Computed values

## Cl/Si(100)-(2×1) at one Cl per dimer atom, butanethiol adsorbed, A = 1.18 nm² per cell
r²SCAN+rVV10 results
remark: not checked against measurements
ΔE_ads for the molecularly adsorbed state (negative = stable): -0.36 eV

## α-tin(II) oxide, Pt substituting for Sn (Pt_Sn)
r²SCAN+rVV10 with HSE06 band edges results
remark: a further charge may be stable; this method missed its lab check
only stable charge state q: 0.00 e

## Ba:ZrO2 in the antipolar Pbca phase, 3.12 cation% Ba, with compensating V_O on 1.56% of O sites, +3% biaxial strain relative to the polar phase's (111) plane, lowest-energy orientation for this phase, one Zr31BaO63 SQS cell
r²SCAN+rVV10 results
V/N_cation: 35.37 Å3
half the trace of the in-plane stress tensor (tensile positive): 9.5 GPa

## low-density amorphous InGaZnO4 (5.53 g/cm³), H atom (of a hydroxyl; nearest O at 0.978 and 1.75 Å; its O has In at 2.12 Å (which has 6 O), In at 2.23 Å (5 O), In at 2.58 Å (5 O)) at interstitial H (charge -1; as a hydroxyl; nearest metals Ga at 2.4 Å, In at 2.6 Å, In at 2.7 Å, Ga at 2.7 Å and Ga at 2.9 Å)
LAK on r²SCAN geometries results
remark: such values missed their lab check, which had only other elements; a learned potential made the glass; metals trap two of the electrons, and in HSE06 such forms are almost never as stable as charge +1
²H C_Q: 0.244 MHz
electric field gradient asymmetry parameter: 0.10

## CHNH/C49-TiSi2(021) (Si-terminated, a < c < b)
r²SCAN+rVV10//rev-vdW-DF2 results
remark: the same calculation in rev-vdW-DF2 missed its lab check
ΔE_f (vs. CH4(g), NH3(g), H2(g)): 1.21 eV

## an interstitial O2 molecule in amorphous In-Ga-Zn oxide (In:Ga:Zn = 1:1:2), at a site beside a void where it rests at charge 0 as a triplet O2 molecule, with O bonded to no metal, and O bonded to no metal
r2SCAN meta-GGA results
remark: a learned potential made the glass; not checked against measurements, and a related check on crystals missed; one site in one model; includes a lasting rearrangement of the glass
effective electron–electron correlation energy U: -0.15 eV

## amorphous InGaZnO_x (In/Ga/Zn molar ratio 5/1/6), O atom (bonded to 1 In and 3 Zn; 3.09 Å from the defect) at interstitial H (charge -1; as H on metal; nearest metals In at 1.9 Å, Zn at 1.9 Å, Zn at 2.4 Å, In at 2.5 Å and Ga at 3.2 Å)
r2SCAN meta-GGA results
remark: not checked against measurements; a learned potential made the glass; usually not the lowest form at this charge; without the cell's charged background, about 0.2 eV higher per unit of positive charge; with the core hole its sign may differ
initial-state oxygen 1s core-electron binding energy minus its mean value in the film without defects: -0.05 eV
defect-induced initial-state shift in the O 1s binding energy of the same atom: -0.09 eV

## germanium (100)-(2×1) with a single chlorine on each dimer atom, etch step (*Ge)GeCl3 + *Ge-Cl → *Ge-*Ge + GeCl4(g), where the two that stay were already bonded before the step (GeCl4 leaving, with a neighbour's Cl; once the site has reacted with 2 HCl), surface area of 1.28 nm² per cell
transition-state theory on HSE06-D3(BJ)//r²SCAN+rVV10 with a ωB97M-V cluster correction results
remark: r2SCAN+rVV10 missed its lab check on barriers; includes the strain of a crowded layer
log10 of the rate constant for crossing the barrier (in s⁻¹) at 25 °C: -14.7
log10 of the rate constant for crossing the barrier (in s⁻¹) at 250 °C: -2.6
log10 of the rate constant for crossing the barrier (in s⁻¹) at 600 °C: 3.9

## amorphous InGaZnO_x (In/Ga/Zn molar ratio 2/2/1), Ga atom (bonded to 4 O; 2.59 Å from the defect) at interstitial H (charge -1; as H on metal; nearest metals In at 2.0 Å, Ga at 2.1 Å, In at 2.2 Å, Ga at 2.6 Å and Ga at 3.0 Å)
r2SCAN meta-GGA results
remark: such values missed their lab check; a learned potential made the glass; usually not the lowest form at this charge
nuclear quadrupole coupling constant C_Q of ⁷¹Ga: -18.5 MHz
electric field gradient asymmetry parameter: 0.65

## β-Si3N4 (space group P63/m), Ge on N's site, on the N site with 3 Si neighbours at a mean 1.74 Å, net spin 1 μB at charge -2 and 0 μB at charge -3
HSE06 hybrid DFT results
remark: it has rearranged away from the named sites; one charge is never the lowest (negative U)
(-2/-3) CTL above the VBM: 5.09 eV
(-2/-3) CTL below the CBM: 0.68 eV

## Pd2Si (space group P-62m)
RPBE results
unit cell dimension a: 6.5682 angstrom
lattice constant c: 3.5479 angstrom
experimental value: a = 6.493 Å (Fe2P type)

## amorphous HfO2 with 6.7 F per nm², reaction Hf(CH3)4* → Hf vacancy + Hf(CH3)4(g) at a top Hf atom (originally bonded to 5 F and 1 O), 1.19 nm² cell
ωB97M-V//r²SCAN+rVV10 results
remark: not checked against measurements; a state may be metastable; one patch of a glass that a learned potential made; the surface is metastable, as it has a lower form
E_des of the etch product: 3.15 eV

## substitutional Se at the Σ5(310)[001] symmetric tilt grain boundary in fcc Cu, 0.20 nm² of GB area per Se atom, stretched perpendicular to the GB plane at 0 K, in-plane lattice parameters fixed, bicrystal of 40 sites, 3.6 Å minimum width, GBs 12 Å apart, strain measured from the undoped bicrystal length, tension taken as positive
RPBE results
remark: not fully relaxed
σ_n at ε = 12.75%: 5.8 GPa
σ_n at ε = 13.5%: 5.2 GPa
σ_n at ε = 15%: 3.2 GPa

## (In, La)-codoped w-AlN with In on 12.5% and La on 12.5% of cation sites, zero external stress, random alloy modelled by one Al36In6La6N48 SQS, no domain walls
r²SCAN+rVV10 results
remark: not checked against measurements
piezoelectric coefficient e33: 1.55 C/m²
piezoelectric coefficient e31: -0.62 C/m²
piezoelectric coefficient e15: -0.53 C/m²
clamped-film piezoelectric coefficient e31,f: -1.19 C/m²

## α-quartz silicon(IV) oxide (space group P3_221, no. 154), Al substituting for Si (Al_Si), total spin moment of 1 μB in the 0 charge state and 0 μB in the -1 charge state
DD-r²SCAN results
remark: such values missed their lab check
E_em^vert (e⁻ capture, initial q = 0): 5.71 eV
vertical optical ionization energy, electron to the conduction band, initial charge state -1: 9.01 eV
vertical PL energy, valence band hole captured by the defect at q = -1: 1.57 eV
Franck-Condon photoionization energy for hole release from charge 0: 4.88 eV

## GaN (space group P63mc) with 2.08% Mg occupancy of the Ga sites (9.2×10²⁰ Mg atoms per cm³), neutral dopants in a periodic supercell, undoped r2SCAN lattice parameters, without SOC
r2SCAN meta-GGA results
remark: the same calculation in HSE06 missed its lab check
increase in the optical absorption threshold energy: 0.247 eV
hole conductivity effective mass: 1.56 m₀
plasma energy E_p without background dielectric screening: 0.899 eV